Computed values

| formula | method | ΔE$_f$ [eV per atom] |
|---|---|---|
| hexagonal perovskite Ba$_5$Nb$_4$O$_{15}$ | r2SCAN+rVV10 | -3.3 |